Calculated properties

Task: estimate the r2SCAN+D4 result for Cd₂ZnSe₃ (#9) (remark: doubtful: it includes the strain energy of another functional's geometry).
Answer: formation energy per atom -0.77 eV per atom

Task: estimate the HSE result for TaV₂WC₄ (#160).
Answer: formation energy per atom -0.37 eV per atom

Task: estimate the OFR2 result for WNb₂C₂ (#160).
Answer: formation energy per atom -0.47 eV per atom

Q: What does r²SCAN give for SnSi₂O₆ (#46)?
A: The formation energy per atom is -2.47 eV per atom.

Task: estimate the r²SCAN result for AgYOSe (#129).
Answer: formation energy per atom -2.19 eV per atom

Q: What does PET-OMAD-S (machine-learned potential) give for Ga₂Cd₆N (#225)?
A: The formation energy per atom is 0.21 eV per atom.

Q: What does r²SCAN give for MoWFe6Si4 (I4/mmm)?
A: The formation energy per atom is -0.10 eV per atom.

Task: estimate the MACE-MPA-0 (machine-learned potential) result for Zn₂AgLa (#216).
Answer: formation energy per atom -0.25 eV per atom